r²SCAN+rVV10 predicts that Y,Ta-codoped polar orthorhombic Hf0.5Zr0.5O2 (Pca2₁) with 3.12% Y and 3.12% Ta on the cation sites (stress-free, one quasi-random Hf15Zr15YTaO64 cell, single domain, axis 1 the long one and 3 along the polarization as counted from fluorite) (remark: not checked against measurements) has a piezoelectric strain coefficient d33 of -2.4 pm/V, a piezoelectric strain coefficient d31 of -2.8 pm/V, a piezoelectric strain coefficient d32 of -2.3 pm/V, a piezoelectric strain coefficient d15 of -2.7 pm/V, a piezoelectric strain coefficient d24 of 7.5 pm/V and a substrate-clamped piezoelectric response d33,f along c of -4.05 pm/V.
r²SCAN predicts that polar orthorhombic Hf0.5Zr0.5O2 (space group 29) with cation-site Cd at 3.12% and compensating O vacancies on 1.56% of the O sublattice (stress-free, one quasi-random Zr16Hf15CdO63 cell, single domain, axis 1 the long one and 3 along the polarization as counted from fluorite) (remark: not checked against measurements) has a piezoelectric strain coefficient d33 of -1.3 pm/V, a piezoelectric strain coefficient d31 of -3.1 pm/V, a piezoelectric strain coefficient d32 of -2.6 pm/V, a piezoelectric strain coefficient d15 of -2.9 pm/V, a piezoelectric strain coefficient d24 of 7.6 pm/V and a substrate-clamped piezoelectric response d33,f along c of -3.07 pm/V.
GGA-PBEsol gives polar orthorhombic (Pca21) Hf0.25Zr0.75O2 with uncompensated vacancies on 3.12% of the O sites (stress-free, one quasi-random Zr24Hf8O62 cell, single domain, axis 1 the long one and 3 along the polarization as counted from fluorite) (remark: not checked against measurements) a piezoelectric strain coefficient d33 of -4.1 pm/V, a piezoelectric strain coefficient d31 of -1.5 pm/V, a piezoelectric strain coefficient d32 of -2.5 pm/V, a piezoelectric strain coefficient d15 of -2.7 pm/V, a piezoelectric strain coefficient d24 of 8.9 pm/V and a substrate-clamped piezoelectric response d33,f along c of -5.52 pm/V.
LDA gives wurtzite AlN alloyed with Ca and Ge at 12.5% and 12.5% of the cation sites, respectively (stress-free, one quasi-random Al36Ca6Ge6N48 cell, single domain) (remark: the same calculation in r2SCAN+rVV10 missed its lab check) a piezoelectric strain coefficient d33 of 7.1 pm/V, a piezoelectric strain coefficient d31 of -3.0 pm/V, a piezoelectric strain coefficient d15 of -4.5 pm/V and a substrate-clamped piezoelectric response d33,f along c of 4.92 pm/V.